r2SCAN meta-GGA run on Cs2Li2SiO4 [P-1] finished: cell volume per atom = 16.0 Å^3/atom